{"compound": "ordered Sc0.4In0.2Al0.4N", "space_group": "C2/m", "system": "(001) in-plane biaxial strain of +2%, no out-of-plane cell relaxation", "method": "DFT-r2SCAN", "lowest ω_opt(Γ) (< 0 if imaginary) [1/cm]": -98.56, "mean electronic dielectric constant ε∞": 7.160, "n∞ (orientational average)": 2.676}
{"compound": "BaPt3Ga2", "space_group": "P6/mmm", "method": "PET-OMat-S (machine-learned potential)", "E_f [eV atom⁻¹]": -0.79}